According to r2SCAN ΔSCF on r2SCAN+rVV10 geometries, a Hf atom (in C8H13HfO; bonded to O and 6 C, and to 2 O of the surface) of the adsorbed product of the step O-H* + Hf(MeCp)2Me(OMe) → O-Hf(MeCp)Me(OMe)* + MeCpH on hydroxylated monoclinic HfO2(-111), with 2.3 terminal OH and 2.3 bridging OH per nm² (coverage 0.76 per nm²) (remark: not checked against measurements; the product may have lower forms; less sure for a transition metal in a compound) has a core-level Hf 4f7/2 binding-energy shift (relative to Hf bonded to O and 11 C in gaseous Hf(MeCp)2Me(OMe)) of 0.18 eV, an initial-state part of the Hf 4f7/2 shift (relative to Hf bonded to O and 11 C in gaseous Hf(MeCp)2Me(OMe)) of 0.99 eV and a final-state (screening) part of the Hf 4f7/2 shift (relative to Hf bonded to O and 11 C in gaseous Hf(MeCp)2Me(OMe)) of -0.81 eV.